GW (G₀W₀@PBE) gives CSi3O8 (#65) a calculated band gap of 4.15 eV.

HSE06@PBE predicts that Al2AsSb (R3m) (+2.4% shear strain between [0001] and [1-100]) has a calculated band gap of 1.07 eV.